Calculated properties

compound & space group & method & electron effective mass [m_e] \\
\hline
NaIrF$_5$ & No. 15 & r2SCAN meta-GGA & 25.00 \\
kröhnkite-type Na$_2$Cd(SO$_4$)$_2$·2H$_2$O & - & r2SCAN meta-GGA & 0.58 \\
BaVF$_6$ & No. 2 & r2SCAN+U & 9.40 \\
MnGa2MoO6 & C2/c & r2SCAN+U & 6.60 \\
Ba$_2$TiS$_4$ & No. 62 & r2SCAN+rVV10 & 1.30 \\
Tl$_2$SrBe$_2$F$_8$ & No. 5 & r2SCAN+rVV10 & 1.00 \\
Ra2UO4 & Pbam & r2SCAN+U & 0.51 \\
C4H4N4O8 & P-1 & r2SCAN+rVV10 & 13.00 \\
PtS$_2$ & No. 61 & r2SCAN+rVV10 & 0.66 \\
Cs2ThSe3 & C2/m & r2SCAN+rVV10 & 1.10 \\
Na1 O12 P4 Y1 & P2$_{1}$/c & r2SCAN meta-GGA & 0.59 \\
Cs$_2$Co$_2$PtSe$_4$ & No. 69 & r2SCAN+rVV10 & 1.60 \\
SrMgF$_4$ & No. 36 & r2SCAN meta-GGA & 0.58 \\
LiAg$_4$Cl$_5$ & No. 156 & r2SCAN+rVV10 & 0.63 \\
KMn(PO$_4$)$_2$ & No. 2 & r2SCAN+U & 1.70 \\
C12H16O2 & P21/c & r2SCAN+rVV10 & 6.80 \\
PtAl$_2$Br$_4$Cl$_4$ & No. 12 & r2SCAN+rVV10 & 4.00 \\
Cs2PaI5Cl & I4mm & r2SCAN+rVV10 & 30.00 \\
Dy(OH)$_2$Br & No. 11 & r2SCAN+rVV10 & 1.00 \\
LuZn$_3$GaO$_6$ & No. 160 & r2SCAN meta-GGA & 0.31 \\
Ca$_2$YSbO$_6$ & No. 146 & r2SCAN meta-GGA & 0.51 \\
NaCuF$_4$ & No. 36 & r2SCAN meta-GGA & 3.50 \\
CaAu$_2$F$_8$ & No. 58 & r2SCAN meta-GGA & 6.10 \\
Ba$_2$PmUO$_6$ & No. 225 & r2SCAN+U & 3.00 \\
Cs$_4$BeBi$_2$ & No. 166 & r2SCAN+rVV10 & 0.29 \\
RbGd$_2$CuSe$_4$ & No. 63 & r2SCAN+rVV10 & 0.73 \\
RbLiVCl6 & P312 & r2SCAN+U+rVV10 & 17.00 \\
FeIF3 & P21/c & r2SCAN+U & 27.00 \\
Pb$_3$Se$_2$Br$_2$ & No. 12 & r2SCAN+rVV10 & 0.30 \\
Zn$_2$Pt$_3$O$_8$ & No. 12 & r2SCAN meta-GGA & 1.20 \\
CaSn$_3$Te$_4$ & No. 65 & r2SCAN+rVV10 & 0.15 \\
ZrP$_2$S$_6$ & No. 84 & r2SCAN meta-GGA & 0.92 \\